Calculated properties

Na₃Li₃As₂ in No. 64
functional: r²SCAN
density: 2.46 g/cm³
cohesive energy: 2.38 eV/atom

Fe₇Ga in No. 139
functional: r²SCAN
energy of formation: -0.06 eV per atom

Ca₄ZnSi₇ in No. 5
functional: r²SCAN
volume: 20.4 Å³ per atom

Ba₂TaO₄ in No. 139, start: r²SCAN
functional: G0W0 from r2SCAN
quasiparticle weight Z at the Fermi level by G0W0 from r2SCAN: 0.62
narrowing of the bands at the Fermi level by G0W0 from r2SCAN: 4 %
occupied bandwidth by G0W0 from r2SCAN: 1.33 eV

Ni₃Mo₅Si₆N₁₂F₁₂ in No. 6
functional: r2SCAN+rVV10
volume: 11.0 Å³ per atom

K₂AgGaAs₂ in No. 72, temperature: 300
functional: Boltzmann equation in the hybrid HSE06
mean lattice thermal conductivity at 300 K by the Boltzmann equation in HSE06: 0.81 W/(m K)
lattice thermal conductivity in its worst direction at 300 K by the Boltzmann equation in HSE06: 0.57 W/(m K)
ratio of the best direction's lattice thermal conductivity to the worst's at 300 K by the Boltzmann equation in HSE06: 1.89
mean width of the phonons, as a share of their frequency, at 300 K by the Boltzmann equation in HSE06: 5.60 %
share of the lattice thermal conductivity that is tunnelling between modes at 300 K by the Boltzmann equation in HSE06: 18.00 %

Zn₄Si₈O₁₇(BO₃)₂ in No. 1
functional: r²SCAN
shear modulus: 25 GPa
Young's modulus: 59 GPa

orthorhombic PrScO₃
functional: r²SCAN
density: 5.92 g/cm³
energy above competing phases: -59 meV/atom
experiment: density 5.965 g/cm³ (perovskite, from unit-cell volume)

HgGaAlSiAs4 in I-4
functional: r²SCAN
volume: 23.4 Å³ per atom

CdTeSe in P213
functional: r²SCAN
net moment: 0.00 μB per atom

G-phase MnAl₁₂, (310) surface
functional: r²SCAN
work function: 4.17 eV

MnSe in P63mc
functional: HSE06
birefringence at 248 nm on HSE06's bands: 0.265
refractive index at 248 nm on HSE06's bands: 2.87